Calculated properties

When monoclinic CsAsH4 (C2, no. 5) is calculated with PBEsol, the calculated bandgap is 1.3 eV.
We ran HSE06 on hexagonal TmZnSn (P63/mmc, no. 194) (in the TmZnAl lattice) and found that its DOS within ~0.2 eV of E_F is 0.245 states/eV per atom, its electron spin polarization in an energy window around E_F is -26.89 % and its largest local spin magnetic moment μ_spin is 1.051 μB.
We ran LDA on monoclinic YCuTe2 (C2/m, no. 12) (remark: doubtful: it includes the strain energy of another functional's geometry) and found that its formation enthalpy is -0.9 eV/atom.
When SrRuCuZn (R3m) is calculated with PBEsol, the second-order elastic constant C33 is 102.7 GPa, the second-order elastic constant C44 is 11.86 GPa and the Hill-averaged Poisson ratio is 0.308.